{"compound": "Cs4Sn2Br3Cl9", "space_group": "P4mm", "method": "r²SCAN", "incompressibility [GPa]": 12}